We ran PET-MAD (a learned potential) on a Σ17(530) copper grain boundary with one carbon atom in interstice 2 and another replacing the host atom at the spacious site and found that its average segregation energy per defect is -0.751 eV, its specific grain-boundary energy is 0.26 J m-2 and its grain boundary excess volume is 0.709 angstrom. When a Σ17(410) grain boundary in Cu with S at interstitial sites 1 and 3 is calculated with PET-MAD (a learned potential, grain ang: 16, relaxed ang: 12), the average segregation energy per defect is -1.04 eV and the grain boundary excess volume is 1.49 angstrom. We ran PET-MAD (a learned potential) on a (10-15) grain boundary in ruthenium with oxygen occupying interstitial position 1 and found that its average segregation energy per defect is -1.84 eV and its grain boundary excess volume is 0.427 angstrom. We ran r2SCAN (our DFT code, relaxing) on a (10-12) grain boundary in ruthenium with sulfur replacing the host atom at the compressed site and found that its average segregation energy per defect is -1.80 eV, its grain boundary excess volume is 0.614 angstrom and its specific resistance is 0.4945 fΩ m². We ran LDA (Quantum ESPRESSO, on a learned potential's structure) on the Mo Σ27(552) GB with S segregated to interstitial position 1 and found that its average segregation energy per defect is -2.40 eV and its specific grain-boundary energy is 1.15 J m-2. We ran PET-MAD (a learned potential) on a (11-23) grain boundary in ruthenium with carbon occupying interstitial position 1 and found that its average segregation energy per defect is -1.00 eV, its specific grain-boundary energy is 1.04 J m-2 and its grain boundary excess volume is 0.436 angstrom. We ran PET-MAD (a learned potential) on the ruthenium (20-23) grain boundary in its second configuration with the tight site vacant and found that its average segregation energy per defect is -2.44 eV, its specific grain-boundary energy is 1.55 J m-2 and its grain boundary excess volume is 0.264 angstrom. We ran r2SCAN on the Mo Σ3(111) CSL boundary with O solute in interstitial void no. 2 (2-fold simulation cell) and found that its average segregation energy per defect is -2.56 eV, its specific grain-boundary energy is 0.873 J m-2, its grain boundary excess volume is 0.391 angstrom and its specific resistance is 0.743 fΩ m².